{"formula": "c-BN", "case": "magnesium in an interstitial position (Mg_i), electrically neutral", "xc": "HSE06", "remark": "from a small supercell, whose images affect the defect strongly", "distance from Mg to N (the nearest N) [Å]": 1.76, "stretching force constant between Mg and N (the nearest N) [eV/Å²]": 26.3, "distance from Mg to B (the nearest B) [Å]": 1.83, "stretching force constant between Mg and B (the nearest B) [eV/Å²]": 21.4, "distance from Mg to N (the 2nd to 3rd nearest N) [Å]": 1.85, "stretching force constant between Mg and N (the 2nd to 3rd nearest N) [eV/Å²]": 15.6}